When RhCuAl4 (space group P4/mmm) is calculated with WC, the theoretical bandgap energy is 0.00 eV.
When Mg2Cd2CaZnS6 (space group Cm) is calculated with r2SCAN+D3(BJ)-ATM, the theoretical bandgap energy is 2.68 eV.
Experiment gives unstrained PtAl2 (Fm-3m) a band gap of 0 eV (a metal, no gap). We ran rVV10 on fluorite-type PtAl2 (space group Fm-3m) (+1% biaxial strain in the (001) plane) and found that its theoretical bandgap energy is 0.00 eV.
We ran GGA-PBEsol on Ga6As5Sb (space group Cm) and found that its theoretical bandgap energy is 0.00 eV.
We ran SCAN on MgPbO2 (space group P4mm) and found that its theoretical bandgap energy is 1.92 eV.
When In2Ag3Sn2 (space group C2/m) is calculated with GGA-PBEsol, the theoretical bandgap energy is 0.00 eV.
When FePt2Ni9 (space group P4/mmm) (+3% biaxial strain in the (110) plane, other dimensions held) is calculated with GGA-PBEsol, the theoretical bandgap energy is 0.00 eV.
When SrCuOTe (space group Cmcm) is calculated with GGA-PBEsol, the theoretical bandgap energy is 0.00 eV.